Simulation summary

| formula | space group | system | method | remark | result |
|---|---|---|---|---|---|
| Rh2PdSi2(1 0 0) surface | P4/mbm | slab thickness = 13.8 Å | HISS | - | computed band-gap energy 0.0 eV |
| TiPd7(1 0 0) surface | I4/mmm | slab thickness = 5.8 Å | HSE | doubtful: it includes the strain energy of another functional's geometry | specific surface energy 1.7 J/m² |
| SnTeS4 | - | neutral vacant Te site in a sheet, 36-site supercell | HLE16 | - | ionization potential (IP) 7.8 eV |
| YCu3P2 | P-3m1 | - | GGA-PBEsol | without LO-TO splitting | maximum zone-center phonon frequency (no LO-TO splitting) 307 cm^-1 |